First-principles data

Ge in Fd-3m, ordered alloy with carbon at a site fraction x = 1/16 on the germanium sublattice, F-43m Ge15C cell, zero net charge, [111] tensile loading, transverse and shear stresses relaxed | DFT-r2SCAN (remark: on a coarse k-mesh that may miss the band edges) | band gap at the r2SCAN peak stress (highest occupied to lowest unoccupied level, zero if the solute adds carriers) 0.00 eV
cubic AlN in F-43m, pure shear stress on the (111) plane in the [-1-12] direction | HSE06 on r2SCAN geometries (remark: past the first instability in r2SCAN; on a coarse k-mesh that may miss the band edges) | Eg at σ_max(r2SCAN) 2.95 eV
cubic ZnTe in F-43m, under uniaxial tension along [110], all other stress components relaxed | HSE06 on r2SCAN geometries (remark: on a coarse k-mesh that may miss the band edges) | Eg at σ_max(r2SCAN) 1.18 eV
Si in Fd-3m, cleavage through a sheet of Sb on Si sites in the (100) plane, 1.69 Sb per nm² or 1 per 4 primitive cells of the plane, neutral cell, cut between atomic planes 1.36 Å apart | DFT-r2SCAN (remark: on a k-mesh that may miss the band edges) | theoretical Eg (rigid opening δ = 2.2 Å) 0.00 eV
tetragonal MgF2 in P4_2/mnm, rutile-type structure, shear on (110) along [001], other stresses relaxed | DFT-r2SCAN (remark: on a k-mesh that may miss the band edges) | theoretical band gap at 0% shear strain 8.10 eV | theoretical band gap at 1.4% shear strain 8.10 eV | theoretical band gap at 3.5% shear strain 8.09 eV | theoretical band gap at 7% shear strain 8.04 eV | theoretical band gap at 10.5% shear strain 7.96 eV | theoretical band gap at 14% shear strain 7.86 eV
BeO in P63mc, wurtzite structure, in tension along [2-1-10], other stresses relaxed | DFT-r2SCAN (remark: on a k-mesh that may miss the band edges) | theoretical band-gap energy at 12.5% tensile elongation 7.48 eV | theoretical band-gap energy at 15% tensile elongation 7.29 eV | theoretical band-gap energy at 17.5% tensile elongation 7.11 eV | theoretical band-gap energy at 20% tensile elongation 6.95 eV